First-principles data

| crystal | space group | case | theory | remark | surface energy γ relative to the bulk crystal and gas-phase H2 [J m-2] |
|---|---|---|---|---|---|
| lonsdaleite (C) | P63/mmc | (10-10) surface, 4.3 Å film, hydrogen-capped | GGA-PBEsol | - | -0.644 |
| (11-20)-oriented ordered Sn0.25Si0.25Ge0.5 surface | P3m1 | 4.1 Å film, hydrogen-capped | GGA-PBEsol | - | 0.273 |
| (001)-oriented ordered Si0.5Ge0.5 surface | C2/m | 13.4 Å film, hydrogen-capped | SevenNet-l3i5 (machine-learned potential) | - | 0.482 |
| diamond cubic Si | Fd-3m | (001) surface, 13.6 Å film, hydrogen-capped | MACE-MPA-0 (machine-learned potential) | - | 0.525 |
| GeSi3 | R3m | (11-20) surface, 5.8 Å film, hydrogen-capped | PET-MAD-S 1.6 (machine-learned potential) | - | 0.278 |
| (10-10)-oriented 2H-silicon carbide surface | P6_3mc | 13.3 Å film, hydrogen-capped | MS2 | doubtful: it includes the strain energy of another functional's geometry | -0.141 |
| (111)-oriented diamond-cubic germanium surface | - | 16.4 Å film, hydrogen-capped | r²SCAN | doubtful: it includes the strain energy of another functional's geometry | 0.310 |
| (100)-oriented Ge3Si2Sn surface | I-4m2 | 8.2 Å film, hydrogen-capped | GGA-PBE | - | 0.263 |
| (110)-oriented zincblende Sn0.5Ge0.5 surface | - | 4.3 Å film, hydrogen-capped | r²SCAN | doubtful: it includes the strain energy of another functional's geometry | 0.424 |
| (010)-oriented Ge5Si surface | Imm2 | 18.2 Å film, hydrogen-capped | PW91 | doubtful: it includes the strain energy of another functional's geometry | 0.360 |
| GeSi2 | C2/m | (001) surface, 11.5 Å film, hydrogen-capped | PET-OMat-S (machine-learned potential) | - | 0.128 |
| (11-20)-oriented ordered Sn0.25Ge0.75 surface | R3m | 4.2 Å film, hydrogen-capped | SevenNet-l3i5 (machine-learned potential) | - | 0.501 |
| (100)-oriented GeSi3Sn2 surface | Imm2 | 8.3 Å film, hydrogen-capped | GGA-PBE | - | 0.220 |
| (0001)-oriented hexagonal diamond tin surface | P6_3/mmc | 11.6 Å film, hydrogen-capped | PET-OMAD-S (machine-learned potential) | - | 0.412 |
| Ge2Si | C2/m | (100) surface, 12.0 Å film, hydrogen-capped | GGA-PBE | - | 0.258 |
| (11-20)-oriented ordered Sn0.25Si0.75 surface | P3m1 | 4.0 Å film, hydrogen-capped | SevenNet-0 (machine-learned potential) | - | 0.049 |